Calculated properties

When C substituting for N (next to 2 In and 4 Sc) in ScInN2 in P4/mmm (1 in 16) is calculated with DFT-PBE, the substitution energy E_sub is 3.21 eV.

We ran optB88-vdW on tetragonal potassium gold fluoride KAuF4 in I4/mcm and found that its calculated maximum gap around the Fermi energy is 2.299 eV and its calculated E_LUMO − E_HOMO is 2.299 eV.

When a tetragonal strontium cobalt arsenide SrCo2As2(101) slab in I4/mmm (7.5 Å film) is calculated with DFT-PBE, the net magnetization is 0.00 Bohr magnetons per atom.

We ran DFT-PBE on a two-dimensional structure of monoclinic Sn3GeSe4 in Cm (1 layer) (remark: doubtful) and found that its E_vac − E_CBM is 3.46 eV.

We ran DFT (LDA) on hexagonal NiSe in P63/mmc and found that its DOS within ~0.2 eV of EF is 0.603 states/eV per atom and its average band velocity magnitude at EF is 4.337 10⁵ m/s.

We ran DFT-PBEsol on arsenic incorporated on the carbon sublattice (site 1 of 4) in trigonal SnSi3C4 in P3m1 (under -1.5% of biaxial strain in the (0001) plane (on the ordered crystal's own axes), 1 in 16) and found that its lattice parameter along the a axis is 3.147 Å, its lattice constant c is 10.79 Å, its ⟨dNN⟩ (dopant site, 4-fold coordination) is 2.222 Å and its relative change in volume per atom is 1.947 %.

We ran DFT-PBE on a thin film exposing the (11-20) face of calcium nitride Ca2N (about 9 Å thick, with Mg for the outermost Ca) and found that its WF is 3.23 eV.

We ran DFT-PBEsol on silicon incorporated on the nitrogen sublattice (site 1 of 3) in monoclinic B2NP in Cm (1 in 8) (remark: doubtful: it includes the strain energy of another functional's geometry) and found that its substitution energy E_sub is 2.18 eV.

We ran DFT-r2SCAN on MgZn2-type ScFe2 and found that its DOS within ~0.4 eV of EF is 0.616 states/eV per atom, its degree of spin polarisation around EF is -24.27 % and its largest atomic spin magnetic moment is 2.205 μB.

We ran PBE+D3(BJ) on a two-dimensional structure of monoclinic TiSn2S4Se2 in C2/m (1 layer) and found that its average distance from each atom to its closest neighbor is 2.535 Å, its thickness between the outermost atoms is 3.212 Å, its lattice parameter along the a axis is 3.597 Å and its unit-cell parameter b is 19.05 Å.

We ran DFT-PBE on a hexagonal MoSiC2(11-20) slab in P63mc (7.8 Å film) and found that its average distance from each atom to its closest neighbor is 1.900 Å, its film thickness t from the outermost nuclear positions is 6.418 Å and its smallest interatomic separation is 1.817 Å.

We ran PW91 on triclinic Hf2SiGeO8 in P-1 (remark: doubtful: it includes the strain energy of another functional's geometry) and found that its formation energy is -2.81 eV per atom.